vivianite-type Mg3(PO4)2·8H2O: theory against experiment

Density
- calculated, r2SCAN+rVV10: 2.33 g/cm³
- lab: 2.195 g/cm³ (bobierrite)